hexagonal Mn3Ge in P63/mmc, dilute Ba solute / DFT (r2SCAN) (remark: it replaces Mn) / heat of solution at saturation 5.76 eV / change of volume 44.7 Å³ per solute atom
Ti7Ga2O6 in #12, dilute substitutional N on the O site / DFT (r2SCAN) / heat of solution at saturation 0.51 eV / change of volume 1.0 Å³ per solute atom
purple plague (Al2Au) in #225, dilute Si dopant / DFT (r2SCAN) (remark: it replaces Au) / heat of solution at saturation -0.18 eV / change of volume -2.6 Å³ per solute atom
Ni4HfP2 in #136, dilute S dopant / DFT (r2SCAN) (remark: it replaces P) / heat of solution at saturation 0.82 eV / change of volume 0.3 Å³ per solute atom
β-Mn-type Al2Mo3C, dilute P dopant / DFT (r2SCAN) (remark: it replaces C) / heat of solution at saturation 0.90 eV / change of volume 13.3 Å³ per solute atom
Ir2La5 in #15, dilute P dopant / DFT (r2SCAN) (remark: it replaces Ir) / heat of solution at saturation 0.49 eV / change of volume 2.0 Å³ per solute atom
cubic TaN, dilute Ni dopant / DFT (r2SCAN) (remark: it replaces Ta) / heat of solution at saturation 0.86 eV / change of volume -4.3 Å³ per solute atom / solute moment 1.3 μB
Ti4C3N in #221, dilute Cu dopant / DFT (r2SCAN) (remark: it replaces N) / heat of solution at saturation 2.60 eV / change of volume 10.7 Å³ per solute atom / strongest binding with a neighbouring vacancy -0.90 eV
Cu9Mg2Y in #194, dilute Si dopant / DFT (r2SCAN) (remark: it replaces Cu) / heat of solution at saturation 0.22 eV / change of volume -0.2 Å³ per solute atom
ScV2Al20 in Fd-3m, dilute Cu solute / DFT (r2SCAN) (remark: it replaces Al) / heat of solution at saturation 0.19 eV / change of volume -5.1 Å³ per solute atom
MnP-type NiSi in #62, dilute Ca dopant / DFT (r2SCAN) (remark: it replaces Si) / heat of solution at saturation 2.67 eV / change of volume 11.4 Å³ per solute atom
ordered TiGe1.5Si0.5 in #51, dilute V dopant / DFT (r2SCAN) (remark: it replaces Ti) / heat of solution at saturation 0.95 eV / change of volume -3.3 Å³ per solute atom
PdCaSi in #14, dilute P dopant / DFT (r2SCAN) (remark: it replaces Si) / heat of solution at saturation 1.06 eV / change of volume 0.6 Å³ per solute atom
Ti3O in #163, dilute Si dopant / DFT (r2SCAN) (remark: it replaces Ti) / heat of solution at saturation 2.36 eV / change of volume 0.2 Å³ per solute atom
orthorhombic PtSi in Pnma, dilute W solute / DFT (r2SCAN) (remark: it replaces Pt) / heat of solution at saturation 0.61 eV / change of volume -0.1 Å³ per solute atom
L12 GaFe3 in #221, dilute Zr dopant / DFT (r2SCAN) (remark: it replaces Fe) / heat of solution at saturation 2.06 eV / change of volume 12.1 Å³ per solute atom / solute moment -0.5 μB